Relaxed structures from a DFT study of B on Ga's site at the threading screw (c-type) dislocation in GaN (P63mc)

They can include metastable forms and reference structures, such as a clean host or a free molecule. Learned potentials proposed many of the starting structures, and made any amorphous part.

The defect in the dipole's cell (BGa335N336, charge -1), relaxed in r2SCAN:
672
Lattice="17.5781 -19.2567 2.5678 20.6375 19.2567 -2.5087 0 0 10.3674" pbc="T T T"
N 15.38 13.296 -1.373
N 16.966 10.534 -1.33
N 23.309 10.566 -1.313
N 24.891 13.332 -1.3
N 20.137 10.554 -1.244
N 18.541 13.315 -1.182
N 21.716 13.327 -1.163
N 23.284 16.096 -0.994
Ga 13.753 8.692 -0.905
Ga 26.522 8.728 -0.912
N 20.106 16.087 -0.945
Ga 15.348 11.448 -0.785
Ga 15.349 5.946 -0.653
Ga 24.93 5.986 -0.708
Ga 16.944 8.701 -0.678
Ga 23.331 8.728 -0.681
Ga 24.924 11.477 -0.744
Ga 20.138 8.717 -0.601
Ga 18.535 11.46 -0.614
Ga 21.73 11.472 -0.601
Ga 16.932 14.21 -0.559
Ga 18.548 5.961 -0.509
Ga 21.741 5.976 -0.523
Ga 20.123 14.215 -0.458
Ga 23.317 14.224 -0.514
Ga 23.354 3.241 -0.362
N 4.242 3.239 -0.252
Ga 16.964 3.21 -0.324
Ga 20.16 3.222 -0.279
Ga 18.508 16.959 -0.237
Ga 21.696 16.967 -0.227
Ga 12.202 0.461 0.023
Ga 15.396 0.466 -0.004
Ga 18.59 0.471 0.009
Ga 21.786 0.484 0.017
Ga 24.964 0.535 0.015
N 32.797 3.213 -0.023
N 7.491 3.228 0.057
B 27.921 -0.124 0.169
N 9.263 0.384 0.234
Ga 2.625 2.288 0.229
Ga 17.016 -2.282 0.329
Ga 23.398 -2.254 0.417
Ga 5.823 2.285 0.351
Ga 34.441 2.265 0.37
N 31.223 5.962 0.449
N 28.27 -3.217 0.547
Ga 13.83 -2.282 0.482
N 9.051 5.949 0.508
Ga 31.233 2.239 0.609
N 29.56 3.19 0.607
Ga 26.573 -2.382 0.746
N 10.62 8.701 0.71
N 29.654 8.73 0.712
N 29.8 -5.97 0.84
Ga 24.975 -5.036 0.822
N 8.947 -3.144 0.77
N 10.739 3.213 0.807
Ga 32.861 5.016 0.825
N 7.427 -5.922 0.908
Ga 12.244 -5.021 0.903
Ga 10.634 -2.243 0.934
Ga 9.05 2.383 0.868
Ga 7.392 5.028 0.875
N 28.06 5.962 0.882
N 12.224 5.942 0.978
N 26.484 8.731 1.044
Ga 10.649 -7.768 1.128
Ga 26.566 -7.795 1.106
N 13.794 8.694 1.051
Ga 28.16 -5.042 1.239
N 31.387 -3.183 1.177
N 24.907 5.95 1.249
Ga 8.985 7.774 1.161
N 15.39 11.44 1.169
N 24.897 11.498 1.211
N 5.808 -3.162 1.309
N 26.497 3.151 1.275
Ga 29.698 5.007 1.271
N 15.376 5.919 1.304
N 16.966 8.687 1.277
N 23.315 8.721 1.274
N 18.551 11.466 1.34
Ga 9.061 -4.983 1.354
N 13.807 3.135 1.442
Ga 10.583 5.021 1.395
N 18.557 5.932 1.446
N 21.734 5.946 1.432
N 20.14 8.708 1.353
N 21.723 11.482 1.352
N 16.97 14.227 1.395
N 23.304 14.254 1.44
Ga 7.476 -7.769 1.483
Ga 29.744 -7.805 1.471
N 34.51 -3.17 1.532
Ga 12.165 7.782 1.548
Ga 28.112 7.794 1.513
N 20.132 14.239 1.496
Ga 29.746 -2.274 1.596
N 28.192 0.194 1.593
N 16.981 3.163 1.633
N 23.34 3.177 1.596
Ga 31.334 -5.047 1.714
N 7.16 -0.37 1.661
Ga 28.115 2.209 1.673
N 20.163 3.176 1.677
Ga 13.758 10.53 1.664
Ga 26.521 10.563 1.698
N 18.536 16.996 1.717
N 21.704 17.003 1.728
Ga 5.873 -5.03 1.776
N 4.157 -0.389 1.803
Ga 26.538 5.033 1.758
Ga 15.35 7.779 1.847
Ga 24.934 7.803 1.824
Ga 7.393 -2.252 1.884
N 1.011 -0.407 1.851
N 32.853 -0.383 1.868
N 36.049 -0.409 1.92
Ga 13.755 5.024 1.873
Ga 16.951 10.525 1.901
Ga 23.334 10.558 1.916
Ga 15.368 13.253 1.861
Ga 24.925 13.319 1.928
N 29.526 -0.358 2.042
N 12.255 0.285 1.98
N 15.421 0.393 1.952
N 18.6 0.416 1.965
N 21.79 0.42 1.975
N 24.984 0.394 1.97
Ga 18.548 7.789 1.997
Ga 21.742 7.803 1.991
Ga 20.14 10.547 1.987
Ga 18.539 13.289 2.048
Ga 12.234 2.217 2.057
Ga 16.955 5.039 2.099
Ga 23.346 5.057 2.062
Ga 21.73 13.304 2.066
N 18.602 -16.024 2.247
Ga 4.243 -2.278 2.183
Ga 32.897 -2.297 2.172
N 2.613 2.352 2.185
Ga 20.152 5.05 2.157
Ga 23.315 16.059 2.233
N 15.386 -16.031 2.296
N 17.023 -2.337 2.284
N 20.216 -2.326 2.275
Ga 8.805 0.343 2.309
Ga 15.387 2.287 2.32
Ga 24.948 2.31 2.255
N 34.435 2.34 2.33
N 5.799 2.38 2.301
Ga 20.119 16.045 2.282
N 13.841 -2.363 2.434
N 23.42 -2.325 2.375
Ga 18.572 2.3 2.398
Ga 21.762 2.309 2.391
N 16.997 -13.29 2.496
N 20.209 -13.285 2.51
N 18.617 -5.07 2.493
N 13.786 -13.292 2.638
N 18.607 -10.549 2.606
N 17.012 -7.812 2.631
N 20.214 -7.806 2.626
N 15.421 -5.08 2.585
N 21.815 -5.063 2.553
Ga 2.592 0.462 2.586
Ga 5.713 0.474 2.581
N 31.226 2.409 2.602
N 23.423 -13.291 2.695
N 15.402 -10.552 2.677
N 21.814 -10.547 2.691
N 26.639 -2.375 2.676
Ga 17.013 -0.452 2.704
Ga 20.192 -0.443 2.71
Ga 34.462 0.442 2.684
Ga 31.347 0.537 2.681
Ga 37.641 0.453 2.663
Ga 17.004 -16.974 2.796
N 13.812 -7.815 2.789
N 23.413 -7.803 2.773
N 25.008 -5.057 2.777
Ga 13.85 -0.461 2.756
Ga 26.529 -0.462 2.805
Ga 23.373 -0.43 2.754
N 8.959 2.269 2.824
N 7.42 5.06 2.829
N 32.843 5.076 2.781
N 25.015 -10.553 2.928
N 12.198 -10.538 2.895
N 12.232 -5.091 2.855
N 10.68 -2.422 2.894
Ga 18.62 -3.2 2.987
Ga 21.804 -3.19 3.036
Ga 4.197 3.211 2.974
Ga 15.41 -14.229 3.114
Ga 18.602 -14.223 3.056
Ga 21.79 -14.222 3.147
N 10.608 -7.771 3.086
N 26.601 -7.804 3.062
Ga 15.447 -3.21 3.069
Ga 10.719 -0.535 3.107
N 9.03 7.768 3.119
Ga 17.013 -11.473 3.232
Ga 20.199 -11.468 3.242
Ga 17.028 -5.961 3.207
Ga 20.209 -5.952 3.194
N 28.199 -5.076 3.195
Ga 32.863 3.196 3.2
N 29.629 5.028 3.228
Ga 15.429 -8.721 3.337
Ga 18.613 -8.713 3.26
Ga 21.795 -8.71 3.335
Ga 23.385 -5.95 3.338
N 9.008 -4.992 3.315
Ga 24.983 -3.185 3.255
Ga 7.375 3.178 3.27
Ga 13.823 -11.472 3.374
Ga 23.382 -11.471 3.41
N 7.431 -7.754 3.44
N 29.786 -7.806 3.427
Ga 13.853 -5.974 3.38
Ga 12.303 -3.24 3.362
N 10.628 4.973 3.356
N 29.917 -2.518 3.529
N 12.205 7.754 3.505
N 28.066 7.793 3.471
Ga 12.236 -8.706 3.559
Ga 24.973 -8.717 3.557
Ga 26.553 -5.964 3.647
N 13.788 10.532 3.62
Ga 10.645 -11.473 3.659
Ga 10.653 -5.934 3.718
N 31.413 -5.092 3.665
N 5.841 -4.979 3.734
N 27.962 2.183 3.668
N 26.466 5.028 3.715
Ga 8.979 5.923 3.732
Ga 31.28 5.939 3.669
N 26.485 10.565 3.654
Ga 28.184 -3.256 3.79
N 7.425 -2.172 3.843
Ga 29.615 3.186 3.788
N 13.799 4.986 3.831
N 15.378 7.765 3.802
N 24.897 7.798 3.779
N 15.367 13.31 3.815
Ga 9.061 -8.697 3.884
Ga 28.15 -8.721 3.891
N 21.725 7.796 3.944
Ga 10.572 8.697 3.937
Ga 29.699 8.717 3.939
N 16.961 10.539 3.855
N 20.135 10.555 3.94
N 23.31 10.563 3.87
N 24.891 13.33 3.884
Ga 9.078 -3.165 3.974
N 12.247 2.176 4.002
Ga 10.569 3.137 4.001
N 23.307 5.036 4.015
N 18.553 7.782 3.951
N 18.536 13.319 4.003
N 21.715 13.327 4.021
Ga 29.75 -5.979 4.069
Ga 7.475 -5.931 4.135
N 32.97 -2.271 4.122
N 4.248 -2.232 4.139
Ga 29.71 -0.727 4.13
N 16.97 5.012 4.054
N 20.143 5.027 4.111
Ga 28.106 5.963 4.117
N 24.864 2.267 4.201
Ga 12.156 5.93 4.205
N 20.103 16.088 4.239
N 23.283 16.096 4.19
N 15.389 2.246 4.274
N 21.732 2.274 4.345
Ga 13.75 8.698 4.278
Ga 26.522 8.725 4.272
Ga 31.383 -3.313 4.447
N 18.565 2.265 4.352
Ga 15.342 11.457 4.4
Ga 24.924 11.476 4.44
Ga 5.891 -3.175 4.534
N 2.635 0.501 4.539
N 5.844 0.534 4.514
Ga 26.517 3.229 4.479
Ga 15.347 5.948 4.53
Ga 24.93 5.978 4.475
Ga 16.942 8.704 4.506
Ga 23.332 8.725 4.502
N 31.281 0.398 4.632
N 34.474 0.48 4.639
N 37.659 0.491 4.618
Ga 20.137 8.719 4.583
Ga 18.533 11.463 4.571
Ga 21.729 11.471 4.582
Ga 16.925 14.216 4.625
N 13.782 -0.509 4.712
N 16.986 -0.49 4.659
N 20.169 -0.481 4.665
N 23.324 -0.475 4.707
N 26.395 -0.478 4.739
Ga 13.748 3.197 4.664
Ga 18.545 5.964 4.674
Ga 21.738 5.978 4.66
Ga 20.12 14.216 4.726
Ga 23.316 14.223 4.669
N 16.998 -16.917 4.753
Ga 34.514 -3.227 4.758
Ga 23.333 3.244 4.824
N 18.607 -3.225 4.942
Ga 7.504 -0.404 4.899
Ga 28.011 0.507 4.921
N 4.244 3.24 4.932
Ga 16.959 3.212 4.859
Ga 20.15 3.226 4.904
Ga 18.502 16.962 4.948
N 18.601 -14.175 5.01
N 15.399 -3.232 5.026
N 21.812 -3.22 4.992
Ga 4.251 -0.449 5.036
Ga 21.694 16.967 4.957
N 15.401 -14.181 5.069
N 21.798 -14.166 5.101
N 20.217 -5.962 5.149
Ga 1.045 -0.459 5.08
Ga 32.871 -0.501 5.091
Ga 36.069 -0.472 5.148
N 10.466 -0.407 5.088
N 17.005 -11.442 5.186
N 20.208 -11.437 5.195
N 18.612 -8.703 5.213
N 17.01 -5.966 5.161
N 25.022 -3.208 5.207
Ga 12.2 0.462 5.207
Ga 15.389 0.467 5.18
Ga 18.575 0.472 5.194
Ga 21.744 0.489 5.21
Ga 24.884 0.528 5.199
N 7.491 3.229 5.241
N 32.805 3.211 5.159
N 13.803 -11.443 5.329
N 15.406 -8.704 5.291
N 21.817 -8.703 5.289
N 13.798 -5.962 5.337
N 23.423 -5.96 5.294
N 12.169 -3.205 5.325
N 23.41 -11.448 5.364
N 9.262 0.384 5.417
Ga 2.627 2.288 5.413
Ga 15.407 -16.061 5.521
Ga 18.594 -16.051 5.474
N 12.199 -8.701 5.515
N 25.016 -8.716 5.514
Ga 17.011 -2.283 5.513
Ga 20.198 -2.275 5.502
Ga 5.824 2.286 5.535
N 10.605 -11.464 5.615
N 26.617 -5.955 5.603
Ga 23.38 -2.256 5.6
Ga 34.448 2.263 5.555
N 31.228 5.968 5.626
Ga 17.007 -13.303 5.725
Ga 20.191 -13.297 5.739
N 10.591 -5.934 5.677
Ga 18.613 -5.033 5.723
N 28.228 -3.154 5.742
Ga 13.828 -2.283 5.666
N 29.568 3.216 5.738
N 9.051 5.951 5.692
Ga 18.605 -10.545 5.836
N 9.018 -8.699 5.841
N 28.196 -8.726 5.849
Ga 15.427 -5.038 5.815
Ga 21.799 -5.026 5.783
Ga 31.24 2.254 5.802
Ga 13.825 -13.303 5.863
Ga 23.375 -13.304 5.921
Ga 15.421 -10.548 5.906
Ga 21.792 -10.543 5.92
Ga 17.018 -7.791 5.861
Ga 20.205 -7.787 5.856
Ga 26.554 -2.202 5.879
N 10.62 8.707 5.894
N 29.654 8.732 5.895
Ga 13.831 -7.791 6.019
Ga 23.391 -7.785 6.003
N 29.783 -5.949 6.024
Ga 24.98 -5.013 6.006
N 8.946 -3.145 5.954
N 10.739 3.214 5.991
Ga 32.865 5.019 6.009
Ga 12.234 -10.547 6.121
N 7.427 -5.924 6.092
Ga 12.243 -5.022 6.087
Ga 10.633 -2.244 6.118
Ga 9.05 2.384 6.053
Ga 7.393 5.03 6.059
N 28.06 5.967 6.071
Ga 24.978 -10.555 6.156
N 12.224 5.945 6.162
N 13.793 8.7 6.234
N 26.483 8.735 6.228
Ga 10.648 -7.771 6.312
Ga 26.566 -7.784 6.29
Ga 8.986 7.778 6.344
Ga 28.146 -4.993 6.415
N 31.347 -3.149 6.381
N 26.462 3.195 6.42
N 24.897 5.965 6.428
N 15.384 11.453 6.353
N 24.896 11.499 6.395
Ga 9.06 -4.984 6.538
N 5.808 -3.163 6.493
Ga 29.71 5.021 6.453
N 15.375 5.921 6.487
N 16.963 8.692 6.46
N 20.137 8.711 6.537
N 23.311 8.726 6.456
N 18.548 11.471 6.524
N 21.721 11.485 6.536
N 13.807 3.136 6.625
Ga 10.583 5.022 6.578
N 18.555 5.935 6.629
N 21.731 5.951 6.615
N 16.964 14.236 6.579
N 23.302 14.255 6.624
Ga 7.475 -7.771 6.667
Ga 29.737 -7.789 6.653
N 34.501 -3.163 6.716
Ga 12.164 7.785 6.731
Ga 28.112 7.801 6.699
N 20.129 14.242 6.68
Ga 29.719 -2.163 6.808
N 7.16 -0.37 6.845
N 16.98 3.164 6.817
N 23.335 3.186 6.782
Ga 13.755 10.537 6.847
Ga 31.315 -5.027 6.9
N 28.212 0.403 6.888
Ga 28.122 2.373 6.944
N 20.161 3.178 6.861
Ga 26.521 10.566 6.883
N 18.531 16.999 6.902
N 21.702 17.004 6.912
Ga 5.872 -5.03 6.959
N 1.01 -0.407 7.035
N 4.156 -0.389 6.987
Ga 26.523 5.055 6.952
Ga 15.348 7.782 7.03
Ga 24.93 7.813 7.009
Ga 15.357 13.271 7.042
Ga 7.393 -2.253 7.068
N 32.838 -0.364 7.063
N 36.045 -0.407 7.106
N 15.421 0.393 7.136
Ga 13.755 5.025 7.057
Ga 16.947 10.532 7.084
Ga 23.331 10.562 7.1
Ga 24.924 13.32 7.111
N 12.254 0.286 7.164
N 18.601 0.417 7.151
N 21.794 0.425 7.168
N 25.011 0.421 7.17
Ga 12.234 2.217 7.241
Ga 23.343 5.064 7.247
Ga 18.545 7.792 7.181
Ga 21.739 7.807 7.175
Ga 20.137 10.55 7.17
Ga 18.534 13.294 7.231
Ga 21.727 13.306 7.25
N 29.457 -0.244 7.341
Ga 16.954 5.041 7.283
Ga 20.15 5.052 7.341
N 18.604 -16.023 7.43
Ga 4.242 -2.279 7.367
Ga 32.886 -2.28 7.356
Ga 24.955 2.333 7.439
N 2.614 2.352 7.369
Ga 23.313 16.06 7.416
N 15.39 -16.03 7.478
N 17.023 -2.336 7.468
N 20.217 -2.324 7.459
Ga 8.804 0.342 7.492
Ga 15.387 2.287 7.504
N 34.441 2.346 7.514
N 5.8 2.38 7.484
Ga 20.114 16.048 7.466
N 13.841 -2.363 7.618
N 23.418 -2.311 7.557
Ga 18.573 2.301 7.582
Ga 21.763 2.313 7.577
N 16.999 -13.289 7.679
N 20.21 -13.283 7.694
N 18.618 -5.069 7.677
N 21.818 -5.056 7.738
N 13.788 -13.291 7.82
N 18.609 -10.547 7.79
N 17.013 -7.812 7.814
N 20.216 -7.803 7.809
N 15.422 -5.08 7.768
Ga 2.592 0.462 7.77
Ga 5.713 0.473 7.765
Ga 37.639 0.454 7.848
N 31.235 2.429 7.777
N 23.424 -13.288 7.879
N 15.403 -10.552 7.86
N 21.816 -10.542 7.875
N 26.648 -2.243 7.868
Ga 13.851 -0.46 7.94
Ga 17.015 -0.452 7.889
Ga 20.199 -0.441 7.895
Ga 23.404 -0.416 7.929
Ga 34.452 0.448 7.869
Ga 31.305 0.549 7.883
Ga 17.007 -16.973 7.98
N 13.813 -7.814 7.972
N 23.418 -7.791 7.958
N 12.232 -5.09 8.039
N 25.019 -5.025 7.961
Ga 26.675 -0.3 8.004
N 8.96 2.268 8.008
N 7.421 5.059 8.012
N 32.852 5.085 7.964
N 12.199 -10.536 8.077
N 25.016 -10.547 8.113
N 10.679 -2.422 8.078
Ga 18.603 -14.222 8.239
N 26.603 -7.789 8.246
Ga 18.622 -3.198 8.17
Ga 21.81 -3.182 8.219
Ga 4.198 3.211 8.158
Ga 15.412 -14.228 8.297
Ga 21.791 -14.221 8.331
N 10.608 -7.77 8.27
Ga 15.447 -3.209 8.253
Ga 10.719 -0.535 8.29
N 9.031 7.766 8.302
Ga 17.014 -11.472 8.416
Ga 20.201 -11.465 8.425
Ga 18.614 -8.712 8.443
Ga 17.03 -5.96 8.39
Ga 20.212 -5.949 8.378
N 28.2 -5.038 8.373
Ga 25.017 -3.134 8.401
Ga 32.867 3.204 8.382
N 29.659 5.067 8.413
Ga 15.43 -8.72 8.521
Ga 21.799 -8.704 8.517
Ga 23.397 -5.932 8.516
N 9.008 -4.991 8.499
Ga 12.303 -3.24 8.546
Ga 7.375 3.177 8.454
N 10.629 4.972 8.54
Ga 13.824 -11.471 8.557
Ga 23.384 -11.468 8.593
N 7.43 -7.753 8.624
N 29.783 -7.791 8.61
Ga 13.854 -5.973 8.564
Ga 12.238 -8.704 8.742
Ga 24.976 -8.709 8.74
N 12.206 7.751 8.689
N 28.068 7.803 8.655
Ga 10.648 -11.467 8.841
Ga 26.56 -5.943 8.824
N 31.398 -5.059 8.848
N 29.897 -2.376 8.758
N 28.002 2.367 8.808
N 13.794 10.523 8.802
N 26.485 10.568 8.838
Ga 10.653 -5.933 8.901
N 5.84 -4.979 8.918
Ga 28.193 -3.206 8.941
N 26.455 5.053 8.905
Ga 8.979 5.922 8.915
Ga 31.296 5.96 8.855
N 7.425 -2.172 9.026
Ga 29.627 3.228 9.005
N 13.801 4.985 9.014
N 15.38 7.761 8.986
N 24.893 7.808 8.963
Ga 9.061 -8.696 9.068
Ga 28.15 -8.713 9.074
N 18.555 7.779 9.134
N 21.726 7.795 9.128
Ga 10.573 8.692 9.121
Ga 29.701 8.721 9.122
Ga 29.745 -5.963 9.249
Ga 9.077 -3.165 9.158
N 12.249 2.176 9.186
Ga 10.57 3.136 9.185
N 16.973 5.01 9.237
N 23.309 5.037 9.2
Ga 7.475 -5.93 9.319
N 4.247 -2.232 9.323
N 32.965 -2.25 9.303
N 20.146 5.024 9.295
Ga 28.109 5.968 9.29
Ga 29.561 -0.551 9.418
N 24.901 2.277 9.395
Ga 12.157 5.928 9.389
N 15.393 2.246 9.458
N 18.573 2.264 9.537
N 21.749 2.273 9.531
Ga 31.358 -3.265 9.606
Ga 5.89 -3.175 9.717
N 2.632 0.501 9.723
N 5.843 0.533 9.698
Ga 26.57 3.23 9.669
N 16.996 -0.489 9.844
N 31.222 0.44 9.849
N 34.449 0.483 9.824
N 37.65 0.491 9.803
Ga 13.75 3.196 9.848
N 17 -16.916 9.936
Ga 34.504 -3.217 9.942
N 13.786 -0.508 9.896
N 20.195 -0.478 9.851
N 23.4 -0.471 9.887
N 26.615 -0.361 10.005
N 18.614 -3.222 10.126
Ga 7.504 -0.404 10.083
N 18.602 -14.174 10.194
N 15.402 -3.23 10.209
N 21.826 -3.213 10.177
Ga 4.249 -0.448 10.219
N 15.405 -14.179 10.253
N 21.799 -14.167 10.285
N 17.012 -5.964 10.345
N 20.22 -5.959 10.332
Ga 1.04 -0.459 10.263
Ga 32.83 -0.489 10.265
Ga 36.054 -0.468 10.328
N 10.467 -0.407 10.272
N 17.007 -11.441 10.37
N 20.209 -11.437 10.379
N 18.614 -8.701 10.397
N 25.031 -3.218 10.37
N 13.807 -11.439 10.512
N 23.41 -11.449 10.548
N 15.408 -8.702 10.475
N 21.817 -8.703 10.471
N 13.8 -5.959 10.52
N 23.423 -5.963 10.473
N 12.171 -3.204 10.509
Ga 15.409 -16.059 10.705
Ga 18.595 -16.051 10.658
N 12.202 -8.694 10.698
N 25.016 -8.719 10.696
Ga 20.207 -2.274 10.686
N 10.614 -11.447 10.798
N 26.621 -5.964 10.785
Ga 17.009 -13.302 10.908
Ga 20.192 -13.297 10.922
N 10.591 -5.931 10.861
Ga 18.615 -5.032 10.906
Ga 13.831 -13.299 11.047
Ga 18.607 -10.544 11.02
N 9.02 -8.694 11.024
N 28.199 -8.731 11.031
Ga 17.02 -7.79 11.045
Ga 20.206 -7.786 11.039
Ga 15.429 -5.036 10.999
Ga 21.802 -5.024 10.966
Ga 23.375 -13.305 11.104
Ga 15.423 -10.546 11.09
Ga 21.792 -10.544 11.103
Ga 13.834 -7.788 11.202
Ga 23.389 -7.79 11.185
Ga 24.978 -10.558 11.34
Ga 12.24 -10.538 11.305
